Compound	Space group	System	Functional	Remark	Result
tetragonal (P42/nmc) HfO2 with Sr on 3.12% of the cation sites and compensating vacancies on 1.56% of the O sites	-	clamped to the polar phase's (111) plane at +1% biaxial strain, in its own lowest orientation, one quasi-random Hf31SrO63 cell	r²SCAN+rVV10	not checked against measurements; the tetragonal cell is distorted, and is tetragonal only on average	mean optical permittivity 4.67
Co (0001), bare	-	reaction Hf(NMe2)4 → C8H23HfN4* + H* (by C-H scission; Hf(NMe2)4 = tetrakis(dimethylamido)hafnium) at a full inhibitor layer of 3-hexyne (bound by hexyne → C6H9* + ½ H2; 3.4 per nm²), 1.47 nm² surface unit cell	r²SCAN+rVV10	not checked against measurements; a higher saddle may lie on the way	transition-state energy (relative to the separated reactants) 1.47 eV; activation barrier (from the adsorbed state) 2.22 eV
gaseous RuH2(CO)⁻	-	doublet, anion of: carbonyldihydridoruthenium	ωB97X-D3(BJ)	-	Hirshfeld charge on the Ru atom -0.10 e; least positive Hirshfeld charge on one H atom -0.33 e; most positive Hirshfeld charge on one H atom -0.15 e; Hirshfeld charge on the carbonyl ligand -0.43 e; Hirshfeld spin population on the Ru atom 1.03; lowest Hirshfeld spin population on one H atom -0.01
a-Ga-Zn-O (cation ratio Ga:Zn = 2:1)	-	Ga atom (neighbours O at 1.87, 1.91, 1.95 and 2.01 Å; nearest metal Ga at 2.81 Å; 1.75 Å from the defect) with the most spin in its sphere at an O vacancy (charge +1; the missing O was bonded to 3 Ga; nearest metals Ga at 1.8 Å, Ga at 1.9 Å, Ga at 2.7 Å, Ga at 3.4 Å and Zn at 3.4 Å)	DFT-r2SCAN	not checked against measurements; a learned potential made the glass; this method's Ga and In couplings were 30 to 70% too small in two measured radicals; the isotropic part lacks core polarization; this form is never the stable one in HSE06	isotropic ⁶⁹Ga hyperfine coupling 1368 MHz; principal ⁶⁹Ga hyperfine value (smallest in size) 1326 MHz; principal ⁶⁹Ga hyperfine value (middle in size) 1328 MHz; principal ⁶⁹Ga hyperfine value (largest in size) 1452 MHz
bare Ru(0001)	-	ordered monolayer of the sulfonic acid C8H18O3S (R-SO3H → RSO3* + ½ H2, R = octyl), 4.54 molecules per nm², 2 per cell	rev-vdW-DF2	this kind of calculation missed its lab check; such tilts were far too large	mean tilt of the tails from the surface normal 37 degrees
cubic In2O3	-	In vacancy, on In bonded to 6 O at 2.19 Å on average, magnetization 0 μB per cell at charge -1 and 1 μB per cell at charge -2, not the lowest-energy form at charge -1	DD-r²SCAN	one charge is never the lowest (negative U); a lower electronic state was found; such values missed their lab check	relaxation energy (charge -1, from the geometry of charge -2) 0.51 eV; Huang Rhys factor (charge -1, from the geometry of charge -2) 16; effective phonon energy (charge -1, along the -1/-2 configuration coordinate) 22 meV; relaxation energy (charge -2, from the geometry of charge -1) 0.73 eV; Huang Rhys factor (charge -2, from the geometry of charge -1) 20; effective phonon energy (charge -2, along the -1/-2 configuration coordinate) 30 meV
β-Si3N4(0001) with 6.0 OH and 6.0 NH per nm²	-	reaction N-H* + Ru(dmpd)2 → N-Ru(dmpd)* + Hdmpd (Ru(dmpd)2 = bis(2,4-dimethylpentadienyl)ruthenium), 1.50 nm² cell	HSE06-D3(BJ)//r²SCAN+rVV10	not checked against measurements; the slab has a lower form	reaction energy (from the separated reactants to the adsorbed products) 0.12 eV; reaction energy (from the separated reactants to the separated products) 0.80 eV; desorption energy of the gaseous product 0.67 eV
non-crystalline InGaZnO4 formed by cooling at 270 kelvin per picosecond	-	O atom (neighbours Zn at 1.92 Å (which has 4 O), Ga at 1.99 Å (5 O), In at 2.05 Å (4 O), Zn at 2.14 Å (5 O); 1.76 Å from the defect) at an O vacancy (charge +2; the missing O was bonded to 2 In and 2 Zn; nearest metals Zn at 1.6 Å, Zn at 1.9 Å, In at 2.5 Å, In at 2.6 Å and Ga at 3.0 Å), 1 eV broadening, energies calibrated against the measured ZnO peak	r²SCAN with a full core hole	not checked against measurements; a learned potential made the glass; includes a lasting rearrangement of the glass	peak cross-section of the O K-edge absorption (1st of 3 peaks) 0.99 Mb; peak cross-section of the O K-edge absorption (2nd of 3 peaks) 0.76 Mb; peak cross-section of the O K-edge absorption (3rd of 3 peaks) 0.63 Mb
amorphous In-Zn oxide (In:Zn = 1:2)	-	Zn atom (bonded to 5 O at 1.94 to 2.11 Å), defect-free, quenched sample 1	LAK on r²SCAN geometries	such values missed their lab check; a learned potential made the glass	quadrupole coupling C_Q of ⁶⁷Zn 11.1 MHz
the gas-phase dissociative ionization e⁻ + MnCl(CO)3 → Mn(CO)3 + Cl⁺ + 2 e⁻	-	-	PBE0-D3(BJ)//ωB97X-D3(BJ)	not checked against measurements	thermochemical threshold energy at 0 K 16.90 eV
rhombohedral Sb2Te3	R-3m	Hf on Sb's site, with the pure elements as reservoirs	DFT-HSE06	an unsure finite-size correction; a hybrid suits this metal reservoir poorly; not checked against measurements	formation energy with Fermi level in mid gap -2.12 eV; most stable charge with Fermi level in mid gap 1 e; formation energy with Fermi level at valence band top (charge +1) -2.33 eV
amorphous multicomponent oxide with In, Ga and Zn cations in a mole ratio of 2:1:1	-	In atom (bonded to 6 O; 3.93 Å from the defect) at an O vacancy (charge 0; the missing O was bonded to 2 In and 2 Zn; nearest metals Zn at 1.6 Å, In at 1.9 Å, In at 2.2 Å, Zn at 2.4 Å and In at 3.5 Å)	DFT-r2SCAN	not checked against measurements; a learned potential made the glass; with the core hole its sign may differ	initial-state In 1s binding-energy shift (relative to its element's mean in the defect-free film) -0.43 eV; initial-state In 1s binding-energy shift (relative to the same atom without the defect) -0.01 eV
N–Ge pair (neutral atoms, isolated)	-	lowest-energy electronic state found	scalar-relativistic r²SCAN	-	highest occupied orbital energy (0.9 Å apart) -3.48 eV; highest occupied orbital energy (1 Å apart) -4.97 eV; highest occupied orbital energy (1.1 Å apart) -6.08 eV; highest occupied orbital energy (1.2 Å apart) -6.80 eV; highest occupied orbital energy (1.3 Å apart) -7.28 eV; highest occupied orbital energy (1.4 Å apart) -7.60 eV
reaction AlCpCl* → Al(Cp)* + Cl* on Al-terminated RuAl(100)	-	-	rev-vdW-DF2	-	Al-Cl distance in the transition state (breaking bond) 3.53 Å; magnitude of the transition state's imaginary frequency (rigid slab) 19 cm-1; net Bader charge on the adsorbate in the transition state 0.06 e; zero-point correction to the forward barrier 0.01 eV
bare (111)-oriented rhodium surface	-	N atom (bonded to 2 C and Zr) of intact adsorbed Zr(NMe2)4, surface concentration Γ = 1.01 nm⁻²	PBEsol ΔSCF on r²SCAN+rVV10 geometries	not checked against measurements; the hole is probably overscreened in this small cell; a charge-transfer final state, so the main line may lie higher	core-level N 1s binding-energy shift (relative to N bonded to 2 C and Zr in gaseous Zr(NMe2)4, after adding the adsorbate-free surface's work function) 0.21 eV
a-Ta2O5 slab with 4.7 surface OH per nm²	-	H2O adsorbed on a full inhibitor layer of acetylacetone (enol) (bound by Hacac + OH* → C5H7O2* + H2O; 3.1 per nm²), 1.27 nm² surface unit cell	HSE06-D3(BJ)//r²SCAN+rVV10	r2SCAN+rVV10 missed its lab check on layers' densities and losses; one patch of a glass that a learned potential made; the slab has a lower form	molecular adsorption energy (negative if bound) -0.51 eV
Si–C bond cleavage by aqueous F⁻ in the low-k organosilicate cluster model Si(OSiH3)(OH)2-CH3	-	3 additional explicit water molecules, 1 M etchant, associative mechanism	ωB97M-V/SMD//B3LYP-D4	this method missed its lab check	Gibbs energy barrier at 25 °C (largest rise from the reactants or any minimum reached first) 164.2 kJ/mol; log10 of the Eyring rate per bond in s⁻¹ (25 °C, 1 mol/L of etchant) -16.0; log10 of the second-order Eyring rate constant per bond in L mol⁻¹ s⁻¹ (25 °C, dilute limit) -16.0
sandwich of non-crystalline SiO2 between molybdenum (110) slabs enriched in oxygen by 1.8 atoms per nm²	-	Mo atom (bonded to 2 O at 2.10 to 2.48 Å and 7 Mo at 2.67 to 3.19 Å; in the electrode's outer plane) in a stack	PBEsol ΔSCF on r²SCAN geometries	atoms' shifts narrowly missed their lab check; one small model of the interface; the stack has a lower, rebuilt form	core-level Mo 3d5/2 binding energy (from the Fermi level, calibrated to one measured line) 228.39 eV; core-level Mo 3d binding-energy shift (relative to the mean line inside the electrode) 0.27 eV; initial-state part of the Mo 3d shift (relative to the mean line inside the electrode) 0.41 eV; final-state (screening) part of the Mo 3d shift (relative to the mean line inside the electrode) -0.14 eV
amorphous Ga2O3	-	O atom (bonded to 3 Ga; 2.79 Å from the defect) (the lower in coupling of 2 such) at interstitial H (charge -1; as H on metal; nearest metals Ga at 1.5 Å, Ga at 2.3 Å, Ga at 3.0 Å, Ga at 3.4 Å and Ga at 3.5 Å)	DFT-r2SCAN	such values missed their lab check; a learned potential made the glass; usually not the lowest form at this charge; includes a lasting rearrangement of the glass	quadrupole coupling C_Q of ¹⁷O 4.95 MHz; field-gradient asymmetry η 0.42
otherwise H-covered InN(0001)-2×2 with N adatoms	-	reaction NH2* + H* → NH3(g) (recombinative desorption) at an adatom and the nearest rest atom (N-H and In-NH2), 1.30 nm² cell	RPBE//r²SCAN+rVV10	r2SCAN+rVV10 missed its lab check on barriers; a structure isn't fully relaxed	overall barrier (largest rise from any state to a later one, desorption included) 1.91 eV
association complex formed by NbCl5 and SiH(CH3)3 in the gas phase before they exchange ligands to yield NbHCl4 and SiCl(CH3)3	-	S = 0	PW6B95-D3(BJ)//ωB97X-D3(BJ)	not checked against measurements	enthalpy at 298 K relative to the separated reactants -46.6 kJ/mol
oxygen-vacancy–nitrogen complex near the interface of an amorphous HfO2 film on amorphous InGaZn4O7	-	0.9 Å from interface 2 on the amorphous InGaZn4O7 side	DFT-HSE06	one site in one model; shallow levels aren't counted; includes a wider rearrangement of the stack	stable charge with the Fermi level at the VBM of amorphous InGaZn4O7 4 e; stable charge with the Fermi level at the CBM of amorphous InGaZn4O7 -1 e
a-Ga-Zn-O (cation ratio Ga:Zn = 1:5)	-	Zn atom (bonded to 4 O at 1.93 to 2.22 Å), melt-quench model no. 2, without defects	HSE06 on r²SCAN geometries	such values missed their lab check; a learned potential made the glass	quadrupole coupling C_Q of ⁶⁷Zn 25.2 MHz
the reaction CCH2CH2CCCH2CHC* + O* → CCH2CH2CCCHCHC* + OH* on Ir(111)	-	-	r²SCAN+rVV10//rev-vdW-DF2	not checked against measurements	reaction energy (each species adsorbed separately) 0.40 eV